DFT results

LAK + Landauer transport run on Sn at the Σ5 (210)[001] symmetric tilt grain boundary in bcc Mo, solute in place of Mo, solute density per area 1.13 nm⁻² (remark: the same calculation in r2SCAN missed its lab check on pure metals' clean boundaries; may not be converged) finished: increase in resistance-area product over the clean boundary = 0.048 fΩ m², specific resistance = 1.04 fΩ m², mean electron reflection probability = 54.8 %, specific Landauer conductance (per unit area) = 0.5273 ×10¹⁵ S/m²
LAK + Landauer transport run on O interstitial at the asymmetric 70° (10 6̄ 4̄ 1)/(8 6̄ 2̄ 9̄) grain boundary in hcp Ru, site 41 of 137, sorted from most to least stable with an ML potential, 0.99 solute atoms nm⁻² (remark: the same calculation in r2SCAN missed its lab check on pure metals' clean boundaries; it moved off that site as it relaxed) finished: increase in resistance-area product over the clean boundary = 0.006 fΩ m², specific resistance = 0.771 fΩ m², mean electron reflectivity seen from the (10 6̄ 4̄ 1) grain = 52.0 %, mean electron reflectivity seen from the (8 6̄ 2̄ 9̄) grain = 57.8 %, specific Landauer conductance (per unit area) = 0.7121 ×10¹⁵ S/m²
PBEsol + Landauer transport run on Cl at the Σ5 [001] symmetric tilt grain boundary with (310) boundary plane in fcc Cu, solute in place of Cu, solute density per area 2.47 nm⁻² (remark: the same calculation in r2SCAN missed its lab check on pure metals' clean boundaries) finished: increase in resistance-area product over the clean boundary = 0.365 fΩ m², specific resistance = 0.516 fΩ m², mean electron reflection probability = 37.2 %, specific Landauer conductance (per unit area) = 0.7202 ×10¹⁵ S/m²